First-principles data

According to r²SCAN, a Zn atom (bonded to 4 O; 3.99 Å from the defect) at an O vacancy (charge +2; the missing O was bonded to 4 In; nearest metals In at 2.1 Å, In at 2.2 Å, In at 2.4 Å, In at 2.8 Å and In at 3.6 Å) in amorphous ternary oxide containing indium and zinc in a mole ratio of 5 to 1 (remark: not checked against measurements; a learned potential made the glass; without the cell's charged background, about 0.2 eV higher per unit of positive charge; with the core hole its sign may differ) has an initial-state Zn 1s binding-energy shift (relative to its element's mean in the defect-free film) of 0.01 eV and an initial-state Zn 1s binding-energy shift (relative to the same atom without the defect) of 0.00 eV.